Formula; Case; Method; Remark; Common logarithm of the net per-site reaction rate in s⁻¹ at 150 °C, competition from other reactions ignored; Common logarithm of the net per-site reaction rate in s⁻¹ at 250 °C, competition from other reactions ignored; Common logarithm of the net per-site reaction rate in s⁻¹ at 350 °C, competition from other reactions ignored
clean (0001) facet of Ru; "reaction [C2H3O2]* + Ru(acac)2(CO)2 → [C2H3O2]Ru(acac)2(CO)* + CO (Ru(acac)2(CO)2 = bis(acetylacetonato)dicarbonylruthenium) at a full inhibitor layer of acetic acid (bound by AcOH → C2H3O2* + ½ H2; 7.6 per nm²), less one molecule per cell,, 10 Pa gas pressure, 1.57 nm² cell"; transition-state theory on r²SCAN+rVV10; "not checked against measurements; an unconfirmed saddle; the separated products may be too high; the top may be a constrained point on the way into the layer; with estimated vibrations"; -28.1; -23.4; -20.2